Simulation summary

With r2SCAN+rVV10, we obtain for the band of the O-H stretch of OH bonded to Si (one mode per cell) at the reacting site after the step O-SiMe3* + SiH2Cl2 → O-SiH2Cl* + SiMe3Cl (earlier: SiMe3(NMe2) binds at O-H and loses NMe2 as HNMe2) on α-cristobalite SiO2(101) with 4.9 single silanols per nm² (1.6 nm² cell) (remark: not checked against measurements; the product may have lower forms) an infrared intensity I_⊥ (per cell, field perpendicular to the surface plane) of 27 km/mol.

Calculations on the band of the Si-H stretch of SiH bonded to Ge and two Si (one mode per cell) at the reacting site after the step SiH2* → SiH* + H* (bridging neighbouring atoms of two dimers in one row (Ge and Ge)) on otherwise bare Si(001)-2×1 (cell covering 2.4 square nanometres) with DFT-PBEsol (remark: not checked against measurements; the product may have lower forms) yield an infrared intensity I_⊥ (per cell, field perpendicular to the surface plane) of 8.6 km/mol.

Calculations on the band of the umbrella of CH3 bonded to N (mixed with the antisymmetric deformation of CH3 bonded to N; one mode per cell) at the reacting site after the step SiMe3(NMe2) → SiMe3* + NMe2* on bare (0001)-oriented β-Si3N4 surface (cell covering 1.5 square nanometres) with r2SCAN+rVV10 (remark: not checked against measurements; the product may have lower forms) yield an infrared intensity I_⊥ (per cell, field perpendicular to the surface plane) of 3.5 km/mol.

With DFT-PBEsol, we obtain for the band of the bend of SiH bonded to three Ru (mixed with the antisymmetric stretch of H bonded to Ru and Si; symmetric stretch of H bonded to Ru and Si; the higher in wavenumber of 2 such; one mode per cell) at the reacting site before the step SiH3* → SiH2* + H* (earlier: SiH4 dissociates at its bond to H) on pristine Ru(0001) (cell covering 1.0 square nanometres) (remark: not checked against measurements; other bonds also changed, which the equation doesn't show) an infrared intensity I_⊥ (per cell, field perpendicular to the surface plane) of 0.0 km/mol.

With r2SCAN+rVV10, we obtain for the band of the bend of H bonded to two Si (mixed with the bend of SiH bonded to two Ge; the higher in wavenumber of 2 such; one mode per cell) at the reacting site after the step Cl* + H* → HCl(g) (with both atoms from the first of two neighbouring top atoms that aren't dimerised (SiH-Cl and SiH-H); each site atom also has an outer H) on otherwise H-covered Ge(001)-2×1, with its top layer of Si (2.6 nm² cell) (remark: not checked against measurements; the product may have lower forms) an infrared intensity I_⊥ (per cell, field perpendicular to the surface plane) of 1.8 km/mol.

Calculations on the band of the bend of OH bonded to In and Zn (the higher in wavenumber of 2 such; one mode per cell) at the reacting site before the step O-H* + AlMe3 → O-AlMe2* + CH4 on amorphous InGaZnO4 slab bearing 6.9 OH per square nanometer of surface (cell covering 1.2 square nanometres) with rev-vdW-DF2 (remark: not checked against measurements; one small patch, and a learned potential made the glass) yield an infrared intensity I_⊥ (per cell, field perpendicular to the surface plane) of 1.5 km/mol.

Calculations on the band of the bend of OH bonded to two Hf (the lower in wavenumber of 2 such; 2 modes per cell) at the reacting site before the step O-H* + SiCl4 → O-SiCl3* + HCl on hydroxylated (-111)-oriented monoclinic HfO2 surface with 2.3 × 10¹⁴ terminal and 2.3 × 10¹⁴ bridging OH per cm² (cell covering 1.3 square nanometres) with r2SCAN+rVV10 (remark: not checked against measurements) yield an infrared intensity I_⊥ (per cell, field perpendicular to the surface plane) of 58 km/mol.

With r2SCAN+rVV10, we obtain for the band of the Mo-Cl stretch of Cl bonded to Mo (mixed with the skeletal bend at Mo bonded to three Cl and two O; the higher in wavenumber of 2 such; 2 modes per cell) at the reacting site after the step O-MoCl4* + H2O → O-MoCl3(OH)* + HCl (earlier: MoCl5 binds at O-H and loses Cl as HCl) on hydroxylated α-Al2O3(0001), with 15.3 bridging OH per nm² (1.4 nm² cell) (remark: not checked against measurements; the product may have lower forms; less sure, as it couples to atoms that were held) an infrared intensity I_⊥ (per cell, field perpendicular to the surface plane) of 2.7 km/mol.

Calculations on the band of the N-H stretch of NH bonded to Al and N (one mode per cell) at the reacting site after the step N2H4(g) → N2H3* + H* (at two bonded surface atoms (bare Al and bare N)) on bare AlN(10-10) (cell covering 1.2 square nanometres) with DFT-PBEsol (remark: not checked against measurements; the product may have lower forms) yield an infrared intensity I_⊥ (per cell, field perpendicular to the surface plane) of 0.4 km/mol.